an adatom of C on free-standing monolayer 2H-MoS2 by hybrid DFT (HSE06) (remark: the same atoms are lower as another defect; such sites, shapes and spins missed their lab check) => height of the C atom above the sheet's outer atomic plane (charge +1) 0.09 Å, Bader charge of the C atom (charge +1) -0.60 e, net spin moment (charge 0) 2 μB, distance from the C atom to its nearest neighbour, S (charge 0) 1.79 Å, Bader charge of the C atom (charge 0) -0.59 e, net spin moment (charge -1) 1 μB
an adatom of C on free-standing monolayer 2H-MoSe2 by hybrid DFT (HSE06) (remark: the same atoms are lower as another defect; such sites, shapes and spins missed their lab check) => height of the C atom above the sheet's outer atomic plane (charge +1) 0.06 Å, Bader charge of the C atom (charge +1) -0.87 e, net spin moment (charge 0) 2 μB, distance from the C atom to its nearest neighbour, Se (charge 0) 1.93 Å, Bader charge of the C atom (charge 0) -0.87 e